bare θ-TaN(0001), ending in Ta, ordered monolayer of the thiol C6H6S (R-SH → RS* + ½ H2, R = phenyl), packing density 3.36 molecules/nm², 1 per supercell by r2SCAN+rVV10 on rev-vdW-DF2 geometries (remark: not checked against measurements; the uncoated surface has a lower, rebuilt form; a ring has leant over, and binds through its carbons) → ΔE$_{rxn}$ per molecule (vs uncoated surface + gas, negative if favourable) -4.29 eV
substitutional Mn on Ti sites at the (101) twin boundary of C54-TiSi$_{2}$, A = 0.80 nm² per solute, unit cell set with c > b > a by RPBE (remark: not checked against measurements) → energy of the solute at its most stable segregation site minus that on a substitutional site in bulk TiSi$_{2}$ -0.10 eV
Ge(111), with one H on each top Ge atom, after replacing 4.8 H per nm² by Cl, removal of one surface atom as GeCl(g), 1.25 nm² cell by HSE06//r2SCAN+rVV10 (remark: not checked against measurements; an upper bound; its electronic state is in doubt) → energy required for removal at the least strongly held site found, any ligands being taken from the surface 4.59 eV
α-cristobalite SiO$_{2}$(101) with a single-silanol density of 4.9 nm⁻², reaction O-H* + O-AlMe2* → (O)2AlMe* + CH4 (later ligand exchange; following O-H* + AlMe3 → O-AlMe2* + CH4; the grafted Al is bonded to one O and one OH of the surface), simulation box cross-sectional area: 1.63 nm2 by r2SCAN+rVV10 → energy of the slab's highest occupied state with respect to vacuum prior to reaction -6.67 eV, energy of the slab's lowest unoccupied state relative to the vacuum level before reaction -1.56 eV, transition-state shift in the cell's outward dipole with respect to the surface before the reaction step 0.23 e Å
cubic Y$_{2}$O$_{3}$ [Ia$\bar{3}$], Ca-vacancy pair ($\mathrm{Ca_{Y}}$–$\mathrm{V_{O}}$), charge -1, on the Y site with 6 O at 2.28 Å, atom: Y with 5 O at 2.22 to 2.37 Å, 2.3 Å from the defect by DFT-r2SCAN (remark: leaves out electrons in basins with no nucleus) → ground-state partial charge on yttrium from Bader analysis 1.79 e, change in Y Bader charge relative to the perfect crystal -0.41 e
interfacial Cu at coincident Rh(111)/TiN(001), one solute atom per 1.00 nm², with TiN strained 2.4% and -0.8% to fit a 16:11 surface-cell match at 4.3° rotation by RPBE (remark: the same calculation in r2SCAN missed its lab check; an idealized interface, with no sites tried inside the TiN) → Rice-Wang embrittlement energy per solute atom, signed negative for embrittlers and positive for cohesion enhancers, solute ending up on the Rh fracture surface -0.17 eV
Ru(hfac)2(CO)2 adsorbed on Ru(0001) precovered with 5.0 O per nm², 1.59 nm² cell, hfac: hexafluoroacetylacetonate by rev-vdW-DF2 (remark: this method missed its lab check on clean surfaces) → adsorption energy E$_{ads}$ (negative = bound) -2.26 eV, adsorption energy penalty vs. the clean surface (positive = weaker binding) 1.09 eV
glassy Ga$_{2}$O$_{3}$, O atom (bonded to 3 Ga; 3.22 Å from the defect) at an O vacancy with one H 2.5 Å away (charge -1; as H on metal; the missing O was bonded to 3 Ga; the metals nearest to the vacant site are Ga at 1.1 Å, Ga at 1.6 Å, Ga at 2.5 Å, Ga at 3.1 Å and Ga at 3.4 Å) by DFT-r2SCAN (remark: such values missed their lab check; a learned potential made the glass; metals trap two of the electrons) → nuclear quadrupole coupling constant C_Q of ¹⁷O 5.94 MHz, quadrupole asymmetry parameter η 0.12
formation of [Au(C$_{3}$H$_{4}$N$_{2}$)$_{2}$]⁺ from [Au(C$_{3}$H$_{4}$N$_{2}$)(H$_{2}$O)]⁺ and C$_{3}$H$_{4}$N$_{2}$ in aqueous solution with release of H$_{2}$O, ligand, in any protonation state: pyrazole by r2SCAN-D4/SMD//B3LYP-D4 with no outer waters (remark: the same calculation in ωB97M-V/SMD missed its lab check; the method's mean absolute error on like measurements is 10.1 log units) → log K for binding at 25 °C 9.7
the reaction SiCl2I* → SiClI* + Cl* on Si/Ti-terminated Ti5Si3(0001) by rev-vdW-DF2 (remark: the program warned about an electronic state; the barrier may be too low, as DFT didn't follow the whole path) → TS Si···Cl distance (bond cleavage) 3.15 Å, ν‡ (magnitude of the imaginary frequency, fixed slab) 22 1/cm, q$_{ads}$(TS), net Bader charge -1.39 e, ZPE correction to the forward barrier -0.02 eV
zinc-blende GaAs [F$\bar{4}$3m], O-Sn pair ($\mathrm{O_{As}}$–$\mathrm{Sn_{Ga}}$), charge +1, spin 1/2, about C3v symmetry, nucleus: Ga with 4 As at 2.45 to 2.46 Å, 8.11 Å from the atom with the most spin, mean of 3 alike by DD-PBE0 on HSE06 geometries (remark: this charge is never the stable one; the isotropic part lacks core polarization) → ⁶⁹Ga isotropic hyperfine coupling 11.2 MHz, Ga-69 dipolar hyperfine constant A$_{dip}$ (A∥ = A$_{iso}$ + 2A_dip) 1.63 MHz
Ti$_{60}$B$_{15}$N$_{25}$ as a non-crystalline solid, melt-quench model by DFT-PBEsol (remark: some light atoms bonded to each other; a learned potential made the glass) → closest B···B contact 1.65 Å, minimum B–N interatomic distance 1.45 Å, minimum B–Ti interatomic distance 2.09 Å, closest N···N contact 2.45 Å, minimum N–Ti interatomic distance 1.90 Å, closest Ti···Ti contact 2.34 Å
diamond cubic Si [Fd$\bar{3}$m], Ge-Pt pair ($\mathrm{Ge_{Si}}$–$\mathrm{Pt_{Si}}$), M$_{tot}$ = 0 μ_B at q = +2, M$_{tot}$ = 1 μ_B at q = +1 by DFT-r2SCAN (remark: the pair isn't bound at some charges; one charge would lose its carrier to a band) → generalised configuration coordinate offset ΔQ between the +2 and +1 charge states 2.00 amu^½ Å, largest atom displacement on changing charge state, +2/+1 0.10 Å
pristine aluminum (111) substrate, Zn atom (bonded to 7 Al of the surface) of the adsorbed product of the step ZnEt* → Zn* + Et* (earlier: ZnEt2 dissociates at its bond to Et), adsorption density 0.91 nm⁻² by RPBE ΔSCF on r2SCAN+rVV10 geometries (remark: not checked against measurements; the product may have lower forms) → work-function-corrected Zn 2p3/2 core-level shift relative to Zn bonded to 2 C in gaseous ZnEt2 (adsorbate-free surface Φ added) -2.73 eV
inward migration of atomic chlorine at the (111) surface of molybdenum, Cl coverage 1.9 nm⁻², inward, lowest-energy surface site → lowest-energy site at 2.15–4.3 Å depth by RPBE on rescaled rev-vdW-DF2 geometries (remark: not checked against measurements; the saddle leads to a state with a displaced host atom) → overall electronic energy barrier (w/o ZPVE) 8.59 eV
A-type La$_{2}$O$_{3}$, Y-vacancy pair ($\mathrm{Y_{La}}$–$\mathrm{V_{O}}$), ground-state structure at each charge state q by DD-r2SCAN (remark: the supercell may bias an open shell's anisotropy; not checked against measurements) → biaxial strain coefficient of the formation energy ((001) plane, tensile strain positive) in charge state +1, Fermi energy at the valence-band maximum 23 meV/%, strain sensitivity of the defect formation energy under [100] uniaxial tensile stress, signed minimum over orientations (q = +1, Fermi level at VBM) -1 meV/%, max. dE_f/dε over orientations (uniaxial stress ∥ [100], tensile ε > 0, q = +1, E$_{F}$ = E$_{VBM}$) 15 meV/%
a-InZnO (In:Zn = 1:2), In atom (bonded to 6 O; 3.15 Å from the defect) at interstitial H (charge +1; as a hydroxyl; nearest metals Zn at 2.2 Å, Zn at 2.5 Å, In at 2.6 Å, In at 2.6 Å and In at 2.8 Å) by DFT-r2SCAN (remark: such values missed their lab check, which had only other elements; a learned potential made the glass) → ¹¹⁵In NMR quadrupolar coupling parameter C_Q 128 MHz, quadrupole asymmetry parameter η 0.45
HfO$_{2}$(001) (monoclinic, hydroxylated, bridging OH at 7.6 nm⁻²), C atom (in C5HF6O2; bonded to O and 2 C; one of 2 alike) of reacted hexafluoroacetylacetone (enol) (split into C5HF6O2 (on Hf) and H (on O)), adsorption density 0.95 nm⁻² by r2SCAN ΔSCF on r2SCAN+rVV10 geometries (remark: not checked against measurements; other products may be lower) → initial-state part of the C 1s shift (relative to C bonded to O and 2 C in gaseous Hhfac, a mean over 2 such atoms) -0.64 eV
Al$_{2}$SbAs [P$\bar{4}$m2], Ca substituting for Al ($\mathrm{Ca_{Al}}$), chemically ordered alloy, elemental reservoirs (Δμ$_{i}$ = 0 for all species) by DFT-HSE06 (remark: not converged with the cell's size; a lower state may be missing; not checked against measurements) → formation energy in the 0 charge state with the Fermi level at the valence band maximum 0.61 eV
amorphous InGaZnO_x (In/Ga/Zn molar ratio 1/4/1), O atom (of those within 4 Å) whose 1s level changes most at an O vacancy (charge +2) by r2SCAN with a full core hole (remark: such values missed their lab check; a learned potential made the glass; most sites include a lasting rearrangement of the glass) → first-moment (centroid) shift ΔE of the O K-edge absorption versus the same atom in the defect-free host, mean for the 3 sites coordinated to 1 Ga and 2 Zn 0.11 eV, first-moment (centroid) shift ΔE of the O K-edge absorption versus the same atom in the defect-free host, mean for the 3 sites coordinated to 2 In and 2 Ga -0.18 eV, first-moment (centroid) shift ΔE of the O K-edge absorption versus the same atom in the defect-free host, mean for the 5 sites coordinated to 1 In and 2 Ga 0.18 eV, shift of the O K-edge absorption centroid relative to the same atom without the defect, mean over the 3 sites bonded to 1 In, 1 Ga and 1 Zn -0.32 eV
gas-phase dissociative ionization e⁻ + BMe2(StBu) → BMe(StBu) + CH3⁺ + 2 e⁻ by CCSD(T)//ωB97X-D3(BJ) (remark: not checked against measurements) → thermochemical reaction threshold ΔE(0 K) 13.97 eV
Al(N(CH3)2)(Me-amd) adsorbed on Al/Cu-terminated θ-CuAl2(101), Me-amd: N,N'-dimethylacetamidinate by r2SCAN+rVV10//rev-vdW-DF2 (remark: the same calculation in rev-vdW-DF2 missed its lab check) → E$_{form}$ using solid Al and CH$_{4}$, NH$_{3}$ and H$_{2}$ gases as references 3.78 eV
bare Pt(111), C atom (in C12H9Co2O6; bonded to 2 C, and to 2 Pt of the surface) of reacted dicobalt hexacarbonyl tert-butylacetylene (split into C12H9Co2O6 (on Pt) and H (on Pt)), coverage 0.94 per nm² by r2SCAN ΔSCF on r2SCAN+rVV10 geometries (remark: its lab check passed, but had no case like this; other products may be lower) → C 1s BE (vs. E$_{F}$, one-point calibration to experiment) 283.88 eV
wurtzite GaN [P6$_{3}$mc], Mg-Be pair ($\mathrm{Mg_{Ga}}$–$\mathrm{Be_{i}}$), charge +1, Cs symmetry, atom: the defect's Be, with 3 N, 4 Ga and 1 Mg as neighbours by DFT-r2SCAN → single-atom spring constant k$_{max}$ along the stiffest direction with all other atoms clamped 19.1 eV/Å², intermediate principal value of the onsite force-constant tensor Φ$_{ii}$ (all other atoms clamped) 16.5 eV/Å², self-force constant along the softest principal axis with the rest of the lattice frozen 8.33 eV/Å²